Calculated properties

| Compound | System | Method | Remark | Isotropic hyperfine parameter a for ²⁷Al [MHz] | Axial part b of the aluminum-27 hyperfine interaction (A∥ = A_iso + 2b) [MHz] |
|---|---|---|---|---|---|
| AlN | Ti incorporated on the Al sublattice next to Zr incorporated on the Al sublattice, charge 0, spin 1, about Cs symmetry, nucleus: Al with 4 N at 1.88 to 1.91 Å, 3.02 Å from the atom with the most spin, mean of 2 alike | HSE06 | the ground state is unsure; the isotropic part lacks core polarization | 5.18 | 0.52 |
| corundum (Al2O3) | Ga incorporated on the Al sublattice next to an Al monovacancy, charge -2, spin 1/2, about C1 symmetry, nucleus: Al with 6 O at 1.90 to 1.94 Å, part of the defect, 3.79 Å from the atom with the most spin | PBEsol on HSE06 geometries | the isotropic part lacks core polarization | -0.72 | 0.26 |